ScSn₆Te₈ (space group R-3, #148) / r²SCAN+rVV10 / interlayer sliding barrier: 7.81 meV/Å² / sliding energy barrier (higher value if there are two interlayer gaps): 7.81 meV/Å²
Ag₂In₂SSe₃ (space group C2, #5) / HSE06+D3 / calculated direct gap Eg^dir: 1.16 eV / calculated density: 5.70 g/cm3 / energy relative to competing phases: 3 meV per atom